Simulation summary

Na2SnGeCl6 [R3], uniaxially strained by -1% along [1-100] by r2SCAN meta-GGA (remark: doubtful: two programs disagree under PBEsol) => c-axis lattice parameter 19.71 Å
SnS [P3m1], +0.75% biaxial strain in the (0001) plane by r²SCAN+rVV10 (remark: doubtful: two programs disagree under rev-vdW-DF2) => c-axis lattice parameter 4.493 Å